When orthorhombic NbWPd$_{6}$ (space group Pmm2) is calculated with r²SCAN, the states at Fermi level with spin-orbit coupling is 0.57 per eV per atom.
We ran r²SCAN on orthorhombic yttrium platinum antimonide (space group Pnma) and found that its formation energy is -1.20 eV/atom.